## TiBeSi [Imma], spin-orbit: if heavy
DFT (r2SCAN) results
resistivity at 300 K of a square wire 8 nm wide in r2SCAN, with any correction for spin-orbit coupling: 40.8 μΩ cm

## Li14Mg4Cd2ZnSi7Te28 [I-4], gap: HSE06, wavelength: 248, period: 100, width: 30, height: 180
r2SCAN with the gap of HSE06, with independent particles results
film's refractive index n at 248 nm: 2.78
film's extinction coefficient k at 248 nm: 1.60